formula	system	theory	remark	quadrupole coupling C_Q of ¹⁷O [MHz]
amorphous InGaZnO$_4$ with a low mass density of 4.75 g cm⁻³	O atom (bonded to 2 In and 2 Zn; 3.56 Å from the defect) at interstitial H (charge -1; as a hydroxyl; nearest metals In at 2.7 Å, In at 2.8 Å, In at 2.8 Å, Ga at 2.8 Å and Ga at 2.9 Å)	LAK on r2SCAN geometries	such values missed their lab check; a learned potential made the glass; it may ionize in a larger cell; metals trap two of the electrons, and in HSE06 such forms are almost never as stable as charge +1; includes a lasting rearrangement of the glass	-2.92